intermetallic Fe7Ni3, (100) slab, ~13 Å thick ({110} of the parent cubic lattice)
functional: HSE06
calculated E_gap: 0.0 eV

MgSc3Ir2, (110) film, about 9 Å thick (on the ordered crystal's own axes), with Ni for the outermost Ir
functional: HISS
calculated E_gap: 0.0 eV

intermetallic SrLa2 in P-3m1, (10-11) slab, 15.5 Å thick film
functional: vdW-DF-C09
calculated E_gap: 0.0 eV

PbBi2S4 (lead bismuth sulfide) in R-3m
functional: HISS+SOC
calculated E_gap: 0.8 eV

intermetallic NiAu2 in C2/m
functional: HISS
calculated E_gap: 0.0 eV

ZrTaC2 (zirconium tantalum carbide), (010) slab, ca. 9 Å thick, outermost tantalum exchanged for tungsten
functional: GAM
calculated E_gap: 0.0 eV

TaGe (tantalum germanide) in P2_13, (001) slab, 10.2 Å thick film
functional: PBEsol
calculated E_gap: 0.0 eV

Sr7CaNi2S12 (strontium calcium nickel sulfide) in R32
functional: LDA
calculated E_gap: 0.4 eV

In4NP3, (11-20) slab, ca. 10 Å thick, outermost phosphorus exchanged for arsenic
functional: HSE06
calculated E_gap: 1.2 eV

gold (Au) in C2/m, (110) slab, 9.9 Å thick film
functional: HSE06
calculated E_gap: 0.0 eV
experiment: bulk Au (phase not stated): band gap 0 eV (a metal, no gap)

KHS in Pmc21
functional: PBEsol
calculated E_gap: 3.0 eV

intermetallic FeCoPt in I4mm, (100) slab, 6.7 Å thick film
functional: HSE12s
calculated E_gap: 0.0 eV

LaYO2 (lanthanum yttrium oxide), (11-20) slab, thickness t ≈ 13 Å (ordered-cell indices), Sc substitution at the outermost La sites
functional: HSE06
calculated E_gap: 0.0 eV

Hg3S2Se in P3m1
functional: HSEsol+SOC
calculated E_gap: 0.2 eV

RbCdBiCl6 (rubidium cadmium bismuth chloride) in P312
functional: DD-r²SCANH
calculated E_gap: 6.5 eV

OSSb2Se in C2/m
functional: HSE06+D3(BJ)
calculated E_gap: 1.6 eV